Calculated properties

Q: What does r2SCAN give for ScCoPtGa (F-43m)?
A: The net magnetic moment μ is 0.00 μB/atom.

Task: estimate the the study of adsorption in HSE06 (starting from r2SCAN's structures) result for the (11-20) surface of Ba4TcO6 (R-3c) (slab: large).
Answer: HSE06-calculated hydrogen adsorption energy ΔE_H 0.08 eV

Task: estimate the r2SCAN+rVV10 (on a learned potential's structures, which DFT didn't relax again where its forces were small, with any size correction from that potential's own relaxations) result for α-PbO2-type SnO2 (Pbcn) (ion: O, by: vacancy, directions: 1).
Answer: O vacancy migration barrier along the lowest-energy path 1.18 eV

Q: What does r2SCAN+rVV10 give for the (100) surface of RhBi3 (Im-3)?
A: The surface energy is 0.87 J m-2.

Q: What does r2SCAN+rVV10 give for K4SnSe4 (No. 114)?
A: The ΔHf is -1.18 eV per atom.

Q: What does an estimate of Ce³⁺'s light (r2SCAN+U ΔSCF and a learned potential's force constants, scaled to measurement) give for tetragonal barium dioxide?
A: The estimated Ce³⁺ 5d–4f photoluminescence (PL) energy is 2.76 eV.

Q: What does r2SCAN give for ReSbO5 (No. 82)?
A: The volume per atom is 18.7 Å3/atom.

Q: What does r2SCAN+rVV10 give for a (111)-oriented surface of BaSrZnTeO6 (No. 216) (remark: from the mean of two faces 0.5 eV apart; about 1.4 eV more on a face of like energy; the crystal distorts in a learned potential)?
A: The VBM depth below vacuum (semi-local functional) is 5.26 eV and the semilocal EA is 3.37 eV.

Task: estimate the HSE06 result for In2GaAlSb4 (I-4).
Answer: net magnetic moment μ 0.00 μB/atom

Q: What does HSE06 give for Sr16PdTi15O48 (No. 225)?
A: The volume per atom is 11.8 Å3/atom.

Task: estimate the r2SCAN result for KVN2 (No. 146).
Answer: volume per atom 17.5 Å3/atom

Task: estimate the r2SCAN result for ZrTaRu2 (No. 123) (remark: the magnetic order is undecided).
Answer: maximum on-site magnetic moment 0.23 μB, μ_0M_s 0.06 T, magnitude of the spin polarization at the Fermi level 49 % and energy of the lowest non-ferromagnetic order relative to the ferromagnetic state 1.8 meV per magnetic atom

Task: estimate the r2SCAN result for a (112)-oriented surface of Re5B2P (No. 140).
Answer: surface energy 2.41 J m-2

In experiments on SiC (alpha, wurtzite, P63mc), the hole mass is 1 m_e (300 K).
Q: What does r2SCAN give for carborundum (No. 61)?
A: The energy separation to the next conduction band at the CBM is 0.07 eV, the closest approach in energy of the top valence band to the next lower band around the VBM is 0.01 eV, the hole effective mass in the lightest direction is 0.38 mₑ, the effective hole mass mh* along the direction of largest mass is 2.05 mₑ, the magnitude of the exchange splitting of the valence band edge is 0.00 eV and the energy separation to the next band at the valence band maximum is 0.09 eV.

Q: What does HSE06 give for Cr2(CN2)3 (R-3c)?
A: The computed smallest valence-to-conduction band separation at the same k-point is 3.07 eV.

Task: estimate the r2SCAN+rVV10 result for CaY2Te4 (No. 14) (without spin polarization).
Answer: volume per atom 35.5 Å3/atom